{"formula": "orthorhombic GeS(100)/orthorhombic LaOS(110) heterojunction", "xc": "r2SCAN+rVV10 with HSE06 band edges", "valence band offset (GeS relative to LaOS) [eV]": -0.496, "conduction band offset (GeS relative to LaOS) [eV]": -1.32}
{"formula": "I41/a CaMoO4(001) on P63mc CdSe(11-20)", "xc": "r2SCAN+rVV10 with HSE06 band edges", "valence band offset (CaMoO4 relative to CdSe) [eV]": -2.70, "conduction band offset (CaMoO4 relative to CdSe) [eV]": 0.663}
{"formula": "Pmn21 Te2SO7(010) on Pm-3m BaSnO3(100)", "xc": "r2SCAN+rVV10 with HSE06 band edges", "valence band offset (Te2SO7 relative to BaSnO3) [eV]": -3.10, "conduction band offset (Te2SO7 relative to BaSnO3) [eV]": -0.859}
{"formula": "I4/mmm Ba4As2O(101) on Cmcm CsCuO(010), fit 3", "xc": "r2SCAN+rVV10 with HSE06 band edges", "valence band offset (Ba4As2O relative to CsCuO) [eV]": 1.51, "conduction band offset (Ba4As2O relative to CsCuO) [eV]": 0.452}